First-principles data

Crystal	Symmetry	System	Functional	Remark	²⁷Al C<sub>Q</sub> [MHz]	net unpaired spin inside the atomic Voronoi polyhedron [electrons]
α-Al2O3	R-3c	interstitial O, charge -1, spin 1/2, about C2 symmetry, nucleus: Al with 7 O at 1.85 to 2.14 Å, 1.85 Å from the atom with the most spin, mean of 2 alike	DD-PBE0 on HSE06 geometries	this charge is never the stable one	2.32	-0.009